Formula, Symmetry, Case, Functional, Mean distance to the nearest neighbour [Å], Shortest distance from O to its first shell of neighbours [Å], Longest distance from O to its first shell of neighbours [Å]
rhombohedral BiAlO3, R3c, +2.25% shear strain between [1-100] and [11-20], r2SCAN, 1.953, 1.865, 2.001